Simulation summary

LuCuZn₂Te₄ in R3m by r²SCAN+rVV10 → highest hole effective mass in any crystal direction 1.21 m_0, separation ΔE between the top valence band and the next lower band at the hole band edge 0.12 eV, minimum energy spacing between the highest and second-highest valence bands near the band edge 0.04 eV, absolute VBM offset between spin channels 0.00 eV
PbSn₂S₅ in Pnma by r²SCAN+rVV10 → highest hole effective mass in any crystal direction 9.90 m_0, hole DOS mass 1.12 m_0, separation ΔE between the top valence band and the next lower band at the hole band edge 0.02 eV, minimum energy spacing between the highest and second-highest valence bands near the band edge 0.00 eV, absolute VBM offset between spin channels 0.00 eV
TaRuP in F4̄3m by DFT-r2SCAN → highest hole effective mass in any crystal direction 0.65 m_0, separation ΔE between the top valence band and the next lower band at the hole band edge 0.00 eV, minimum energy spacing between the highest and second-highest valence bands near the band edge 0.00 eV, absolute VBM offset between spin channels 0.00 eV
LiZnGaO₃ in Cmc2₁ by a calculation of effective masses (r²SCAN on HSE06's structure, without spin-orbit coupling) (remark: or more) → highest hole effective mass in any crystal direction 50 m_0
Zn5BeSe4Br4 in Cmm2 by a calculation of effective masses (r²SCAN on HSE06's structure, without spin-orbit coupling) (remark: or more) → highest hole effective mass in any crystal direction 50 m_0
CdZnInOF₅ in P2₁/c by r²SCAN+rVV10 (remark: or more) → highest hole effective mass in any crystal direction 50 m_0